Simulation summary

## trigonal Cu2AgRu (P3m1)
PBEsol results
bulk elastic modulus: 184 GPa

## monoclinic Ag3Cu2Pd2 (Cm)
PET-OMat-S (machine-learned potential) results
bulk elastic modulus: 121 GPa

## cubic W4ZrHf (F-43m)
PBEsol results
bulk elastic modulus: 231 GPa

## rhombohedral Zn2Pt3Ti2 (R-3m)
SevenNet-0 (machine-learned potential) results
bulk elastic modulus: 122 GPa